DFT results

| crystal | space group | theory | volume [Å³/atom] |
|---|---|---|---|
| Fe2Ni8Ge | C2/m | r2SCAN | 11.0 |
| NaTlFe2I8 | C2/m | r2SCAN+U+rVV10 | 41.7 |
| TiMo2Si6 | C222 | r2SCAN | 13.5 |
| La2RhSn3 | Cm | r2SCAN | 26.5 |